Calculated properties

* clean α-quartz SiO₂(0001) with its dangling bonds closed by Si-O-Si linkages, reaction WF6 → WF5* + F* (dissociative adsorption), cell area 1.44 nm²: transition-state theory on rev-vdW-DF2//r2SCAN+rVV10 (remark: r2SCAN+rVV10 missed its lab check on barriers; may be largely strain) log10 k for the surface reaction of the adsorbed reactant (k in s⁻¹, 300 °C) -11.1, log10 k for the surface reaction of the adsorbed reactant (k in s⁻¹, 400 °C) -7.8
* otherwise H-covered Si(001)-2×1, reaction Ge2H5* → GeH* + GeH4(g) (elimination from an adsorbed fragment; the group's GeH3 leaves with one of its own H atoms) at the two atoms of one dimer (Ge-Ge2H5 and Ge-H), 2.36 nm² cell: transition-state theory on ωB97M-V//r2SCAN+rVV10 (remark: not checked against measurements; the products lie above the transition state) decadic logarithm of the kinetic constant in 1/s from the starting configuration of the reaction path at 400 °C 1.3, decadic logarithm of the kinetic constant in 1/s from the starting configuration of the reaction path at 600 °C 4.0, decadic logarithm of the kinetic constant in 1/s from the starting configuration of the reaction path at 800 °C 5.7, decadic logarithm of the kinetic constant in 1/s from the starting configuration of the reaction path at 1000 °C 6.9
* amorphous Si₂N₂O surface with 1.7 NH₂/nm², 3.4 OH/nm² and 3.4 NH/nm², etch step (*O)2Si(OH)2 + H2O(g) + H2O(g) → (*O)Si(OH)3 + *OH + H2O(g) (H2O breaking the Si-O back bond, with a second H2O as the proton's relay; once the site has reacted with 1 H2O), at the Si atom initially coordinated to four O atoms at 1.61, 1.62, 1.64 and 1.65 Å, breaking the 1.65 Å bond, 1.18 nm² supercell: transition-state theory on rev-vdW-DF2//r2SCAN+rVV10 (remark: r2SCAN+rVV10 missed its lab check on barriers; a higher saddle may lie on the way; its edge-sharing tetrahedra may be unusually reactive; one patch of a glass that a learned potential made; one site of one small amorphous model; the reference surface relaxed to a lower form; the surface is metastable, as it has a lower form) log₁₀ of the surface reaction rate constant k (s⁻¹) from the adsorbed state at 25 °C -10.3, log₁₀ of the surface reaction rate constant k (s⁻¹) from the adsorbed state at 250 °C -0.5, log₁₀ of the surface reaction rate constant k (s⁻¹) from the adsorbed state at 600 °C 4.7
* clean amorphous Al₂O₃ surface, ligand transfer O* + COCl2 → O-COCl* + Cl*, which hands Cl to a top Al atom (originally bonded to 3 O), 1.11 nm² supercell: transition-state theory on rev-vdW-DF2//r2SCAN+rVV10 (remark: not checked against measurements; a higher saddle may lie on the way; one patch of a glass that a learned potential made; the ligand ends on another atom; the saddle covers only a later part of the step) log10 k (k in s⁻¹) at 150 °C, starting from the adsorbed state 6.5, log10 k (k in s⁻¹) at 250 °C, starting from the adsorbed state 7.7, log10 k (k in s⁻¹) at 350 °C, starting from the adsorbed state 8.6
* β-Si₃N₄(0001) (NH₂: 6.0/nm², NH: 6.0/nm²), reaction N-Zr(NEtMe)3* + N2H4 → N-Zr(NEtMe)2(NHNH2)* + HNEtMe (co-reactant's ligand exchange; following N-H* + Zr(NEtMe)4 → N-Zr(NEtMe)3* + HNEtMe; the grafted Zr is bonded to one NH and one NH2 of the surface), cell area 1.50 nm²: transition-state theory on r2SCAN+rVV10 (remark: this method missed its lab check on barriers) log10 k for the surface reaction of the adsorbed reactant (k in s⁻¹, 100 °C) -1.6, log10 k for the surface reaction of the adsorbed reactant (k in s⁻¹, 200 °C) 1.5, log10 k for the surface reaction of the adsorbed reactant (k in s⁻¹, 300 °C) 3.5, log10 k for the surface reaction of the adsorbed reactant (k in s⁻¹, 400 °C) 4.9
* bare monoclinic-phase HfO₂(1̄11), reaction H2O → OH* + H* (dissociative adsorption), cell area 1.31 nm²: transition-state theory on RPBE//r2SCAN+rVV10 (remark: r2SCAN+rVV10 missed its lab check on barriers; a lower path may exist) log10 k for the surface reaction of the adsorbed reactant (k in s⁻¹, 100 °C) 10.1, log10 k for the surface reaction of the adsorbed reactant (k in s⁻¹, 200 °C) 10.7, log10 k for the surface reaction of the adsorbed reactant (k in s⁻¹, 300 °C) 11.1, log10 k for the surface reaction of the adsorbed reactant (k in s⁻¹, 400 °C) 11.4
* bare W(110), reaction Me* + H* → CH4 (ligand's removal by adsorbed hydrogen; following CH4 → Me* + H*), 1.13 nm² cell: transition-state theory on RPBE//r2SCAN+rVV10 (remark: not checked against measurements) base-10 logarithm of the rate constant (s⁻¹) at 100 °C, with an intermediate as the initial state -4.8, base-10 logarithm of the rate constant (s⁻¹) at 200 °C, with an intermediate as the initial state -0.6, base-10 logarithm of the rate constant (s⁻¹) at 300 °C, with an intermediate as the initial state 2.0, base-10 logarithm of the rate constant (s⁻¹) at 400 °C, with an intermediate as the initial state 3.9
* hydroxylated bixbyite In2O3(111), with 3.4 bridging OH per nm², reaction O-SnMe3* + H2O → O-SnMe2(OH)* + CH4 (co-reactant's ligand exchange; following O-H* + SnMe4 → O-SnMe3* + CH4; the grafted Sn is bonded to one O of the surface), 1.78 nm² cell: transition-state theory on HSE06-D3(BJ)//r2SCAN+rVV10 (remark: r2SCAN+rVV10 missed its lab check on barriers; a higher saddle may lie on the way; the barrier may be largely the molecule's release from another site) log10 k (s⁻¹) for barrier crossing from the adsorbed state, 400 °C 0.0
* adsorbate-free Ge(001)-(2×1), reaction P (second layer) + Ge (top layer) → P (top layer) + Ge (second layer) (direct exchange between the top two layers; the two bonded atoms swap places directly, with no adatom or vacancy to help), 2.56 nm² supercell: transition-state theory on HSE06-D3(BJ)//r2SCAN+rVV10 (remark: not checked against measurements; its electronic state is in doubt; the reference surface relaxed to a lower form) lg(k/s⁻¹) at 300 °C -1.9, lg(k/s⁻¹) at 400 °C 0.4, lg(k/s⁻¹) at 500 °C 2.1
* Ge(111) surface with each topmost Ge atom bonded to one H atom, etch step (*Ge)Ge(OH)3 + H2O(g) + NH3(g) → *GeH + Ge(OH)4(g) + NH3(g) (H2O breaking the last Ge-Ge back bond, with NH3 as the proton's relay; once the site has reacted with 2 H2O), cell area 1.25 nm²: transition-state theory on rev-vdW-DF2//r2SCAN+rVV10 (remark: r2SCAN+rVV10 missed its lab check on barriers) log₁₀ of the surface reaction rate constant k (s⁻¹) from the adsorbed state at 25 °C -4.5, log₁₀ of the surface reaction rate constant k (s⁻¹) from the adsorbed state at 250 °C 2.3, log₁₀ of the surface reaction rate constant k (s⁻¹) from the adsorbed state at 600 °C 5.8
* 3C-SiC(001)-2x1, H-covered except at the site, reaction CH3* → CH2* + H* (decomposition of an adsorbed fragment; the group's H moves to a surface Si atom that is bonded to its site) at the two atoms of one dimer (Si-CH3 and bare Si), 1.52 nm² supercell: transition-state theory on r2SCAN+rVV10 (remark: this method missed its lab check on barriers) lg(k/s⁻¹) at 1100 °C 5.6, lg(k/s⁻¹) at 1350 °C 6.9, lg(k/s⁻¹) at 1600 °C 7.8
* clean InN(0001)-(2×2) with In adatoms, reaction N2H4(g) → N2H3* + H* (dissociative adsorption; N2H3 goes to the In rest atom and H to the In adatom) at an adatom and the nearest rest atom (bare In and bare In), 1.30 nm² supercell: transition-state theory on r2SCAN+rVV10 (remark: this method missed its lab check on barriers; a structure isn't fully relaxed; its electronic state is in doubt; the surface has already gained unpaired spins) log10 k (s⁻¹) for barrier crossing from the adsorbed state, 400 °C 4.4, log10 k (s⁻¹) for barrier crossing from the adsorbed state, 550 °C 6.1, log10 k (s⁻¹) for barrier crossing from the adsorbed state, 700 °C 7.2
* bare anatase TiO2(101), reaction TiCl4 → TiCl3* + Cl* (dissociative adsorption), 1.16 nm² cell: transition-state theory on HSE06-D3(BJ)//r2SCAN+rVV10 (remark: r2SCAN+rVV10 missed its lab check on barriers) log10 k for the surface reaction of the adsorbed reactant (k in s⁻¹, 100 °C) 9.4, log10 k for the surface reaction of the adsorbed reactant (k in s⁻¹, 200 °C) 10.3, log10 k for the surface reaction of the adsorbed reactant (k in s⁻¹, 300 °C) 10.9, log10 k for the surface reaction of the adsorbed reactant (k in s⁻¹, 400 °C) 11.3
* bare Ir(111) surface, reaction TiCl4 → TiCl3* + Cl* (dissociative adsorption), 1.02 nm² supercell: transition-state theory on rev-vdW-DF2//r2SCAN+rVV10 (remark: r2SCAN+rVV10 missed its lab check on barriers; a lower path may exist) log10 k (s⁻¹) for barrier crossing from the adsorbed state, 100 °C 8.6, log10 k (s⁻¹) for barrier crossing from the adsorbed state, 200 °C 9.5, log10 k (s⁻¹) for barrier crossing from the adsorbed state, 300 °C 10.1, log10 k (s⁻¹) for barrier crossing from the adsorbed state, 400 °C 10.5
* RuAl(110) at a terrace Br density of 1.0 per nm², etch step *Ru + *Br → RuBr(g) (the Ru is an adatom, and takes Br from the terrace), 1.00 nm² supercell: transition-state theory on RPBE//r2SCAN+rVV10 (remark: not checked against measurements; its electronic state is in doubt; r2SCAN+rVV10's magnetism here may be an artefact; the products lie above the transition state) log10[k(25 °C)/s⁻¹] for crossing the barrier 9.3, log10[k(250 °C)/s⁻¹] for crossing the barrier 10.7, log10[k(600 °C)/s⁻¹] for crossing the barrier 11.4
* otherwise H-covered Si(001)-2×1 with unrebonded SB steps, reaction SiCl3* + H* → SiCl2* + HCl(g) (elimination from an adsorbed fragment; the group's Cl leaves with the other site's H) at two neighbouring atoms of a step's edge (Si-SiCl3 and Si-H), 4.73 nm² cell: transition-state theory on RPBE//r2SCAN+rVV10 (remark: not checked against measurements; a lower path may exist) lg(k/s⁻¹) at 400 °C -7.5, lg(k/s⁻¹) at 600 °C -2.5, lg(k/s⁻¹) at 800 °C 0.6, lg(k/s⁻¹) at 1000 °C 2.8
* TiN(100) clean surface, reaction WF5* → WF4* + F* (further dissociation; following WF6 → WF5* + F*; the grafted W is bonded to one N of the surface), 1.16 nm² supercell: transition-state theory on rev-vdW-DF2//r2SCAN+rVV10 (remark: not checked against measurements; its electronic state is in doubt) lg(k/s⁻¹) at 100 °C -4.4, lg(k/s⁻¹) at 200 °C -0.7, lg(k/s⁻¹) at 300 °C 1.6, lg(k/s⁻¹) at 400 °C 3.3
* La₂O₃ (0001) (hexagonal, hydroxylated, 10.0 OH/nm²), reaction O-TiCl3* + H2O → O-TiCl2(OH)* + HCl (co-reactant's ligand exchange; following O-H* + TiCl4 → O-TiCl3* + HCl; the grafted Ti is bonded to one O and two OH of the surface), 1.20 nm² supercell: transition-state theory on r2SCAN+rVV10 (remark: this method missed its lab check on barriers; the barrier may be largely the molecule's release from another site; the products lie above the transition state) log10 k (s⁻¹) for barrier crossing from the adsorbed state, 400 °C 7.3
* MgCl₂(101̄4) slab, ligand transfer Cl* + Hdmae → dmae* + HCl (dmae = 2-dimethylaminoethoxide), which hands dmae to a top Mg atom (originally bonded to 5 Cl), 1.56 nm² supercell: transition-state theory on r2SCAN+rVV10 (remark: this method missed its lab check on barriers; a lower path may exist) log10 k (k in s⁻¹) at 150 °C, starting from the adsorbed state -1.9, log10 k (k in s⁻¹) at 250 °C, starting from the adsorbed state 0.9, log10 k (k in s⁻¹) at 350 °C, starting from the adsorbed state 2.8
* otherwise clean GaAs(110), strained by −3.0% in its plane, reaction CH3* + H* → CH4(g) (recombinative desorption) at two bonded surface atoms (Ga-CH3 and As-H), 1.27 nm² cell: transition-state theory on HSE06-D3(BJ)//r2SCAN+rVV10 (remark: r2SCAN+rVV10 missed its lab check on barriers; a higher saddle may lie on the way) lg(k/s⁻¹) at 400 °C 1.6, lg(k/s⁻¹) at 550 °C 3.6, lg(k/s⁻¹) at 700 °C 5.1